Compound, Symmetry, Functional, Result
LiAl7O2N6, Pbam, r2SCAN, net moment 0.00 μB per atom
(110)-oriented double perovskite Ba₂ScNbO₆ surface, -, r2SCAN, surface energy 1.33 J/m²